DFT results

Calculations on a 2-atom Cu cluster on bare TiN(100) (lowest form found, unreacted with the surface) with r2SCAN+rVV10 (remark: this method missed its lab check) yield a binding energy per atom against isolated adatoms (positive if bound) of 0.57 eV, an energy to detach one atom as an isolated adatom of 1.13 eV, an energy per atom relative to the bulk metal of 1.62 eV and a binding energy per atom against free atoms (positive if bound) of 2.52 eV.

With r2SCAN+rVV10, we obtain for a 2-atom Mo cluster on monolayer WS2 (lowest form found, unreacted with the surface) (remark: this method missed its lab check) a binding energy per atom against isolated adatoms (positive if bound) of 1.09 eV, an energy to detach one atom as an isolated adatom of 2.19 eV, an energy per atom relative to the bulk metal of 4.08 eV and a binding energy per atom against free atoms (positive if bound) of 1.90 eV.

Calculations on 4-atom Sn nucleus on a Ru(0001) substrate (minimum-energy configuration found, non-reacted with the surface) with PBEsol (remark: the same calculation in r2SCAN+rVV10 missed its lab check) yield a binding energy per atom against isolated adatoms (positive if bound) of 0.19 eV, an energy to detach one atom as an isolated adatom of 0.24 eV and an energy to split into adsorbed clusters of 2 and 2 atoms of 0.38 eV.

Calculations on Mo_3 cluster on monolayer WSe2 (minimum-energy configuration found, non-reacted with the surface) with rev-vdW-DF2 (remark: the same calculation in r2SCAN+rVV10 missed its lab check; a cluster changed between flat and heaped in this method; the flat form isn't level) yield a binding energy per atom against isolated adatoms (positive if bound) of 2.28 eV, an energy per atom relative to the bulk metal of 3.63 eV and a binding energy per atom against free atoms (positive if bound) of 3.13 eV.

With r2SCAN+rVV10, we obtain for a 3-atom Co cluster on Si(111), with one H on each top Si atom (lowest form found, including any reaction with the surface) (remark: this method missed its lab check; an atom lies within the surface; includes the cost of raising sunken adatoms to the surface; it reacts with the surface, and a lower structure may well be missing) a binding energy per atom against isolated adatoms (positive if bound) of 0.30 eV.

With PBEsol, we obtain for an adsorbed silver cluster of 5 atoms on clean GaN(10-10) (minimum-energy configuration found, non-reacted with the surface) (remark: the same calculation in r2SCAN+rVV10 missed its lab check) a binding energy per atom against isolated adatoms (positive if bound) of 0.79 eV, an energy to detach one atom as an isolated adatom of 1.08 eV, an energy per atom relative to the bulk metal of 0.75 eV, a binding energy per atom against free atoms (positive if bound) of 2.34 eV and an energy to split into adsorbed clusters of 3 and 2 atoms of 0.86 eV.

With rev-vdW-DF2, we obtain for Cu_5 cluster on monolayer MoS2 (minimum-energy configuration found, non-reacted with the surface) (remark: the same calculation in r2SCAN+rVV10 missed its lab check) a binding energy per atom against isolated adatoms (positive if bound) of 0.80 eV, an energy to detach one atom as an isolated adatom of 1.17 eV, an energy per atom relative to the bulk metal of 1.40 eV, a binding energy per atom against free atoms (positive if bound) of 2.20 eV and an energy to split into adsorbed clusters of 3 and 2 atoms of 1.59 eV.

Calculations on a 4-atom Au cluster on the bare α-Al2O3(0001) surface (minimum-energy configuration found, non-reacted with the surface) with HSE06+D3(BJ)//r2SCAN+rVV10 (remark: the same calculation in r2SCAN+rVV10 missed its lab check; the flat form isn't level) yield a binding energy per atom against isolated adatoms (positive if bound) of 1.38 eV, a binding energy per atom against free atoms (positive if bound) of 2.34 eV and an energy to split into adsorbed clusters of 2 and 2 atoms of 0.82 eV.

Calculations on Au_5/α-cristobalite SiO2(101), F coverage 4.9 per nm² (minimum-energy configuration found, non-reacted with the surface) with r2SCAN+rVV10 (remark: this method missed its lab check; the flat form isn't level) yield a binding energy per atom against isolated adatoms (positive if bound) of 1.69 eV, an energy to detach one atom as an isolated adatom of 2.19 eV, an energy per atom relative to the bulk metal of 1.77 eV, a binding energy per atom against free atoms (positive if bound) of 2.05 eV and an energy to split into adsorbed clusters of 3 and 2 atoms of 2.24 eV.

With RPBE, we obtain for a 2-atom Co cluster on θ-TaN(0001), with a full layer of NH in the places of the next N (lowest form found, unreacted with the surface) (remark: the same calculation in r2SCAN+rVV10 missed its lab check; rests on an intact structure that is metastable against reacting with the surface; an idealized termination) a binding energy per atom against isolated adatoms (positive if bound) of 0.03 eV, an energy to detach one atom as an isolated adatom of 0.06 eV, an energy per atom relative to the bulk metal of 2.32 eV and a binding energy per atom against free atoms (positive if bound) of 2.03 eV.

With HSE06+D3(BJ)//r2SCAN+rVV10, we obtain for a 6-atom Ni cluster on bare β-Si3N4(0001) (minimum-energy configuration found, non-reacted with the surface) (remark: the same calculation in r2SCAN+rVV10 missed its lab check; the program warned about an electronic state; the surface is metastable, as it has a lower form) a binding energy per atom against isolated adatoms (positive if bound) of -0.04 eV, a binding energy per atom against free atoms (positive if bound) of 3.92 eV and an energy to split into adsorbed clusters of 4 and 2 atoms of -0.66 eV.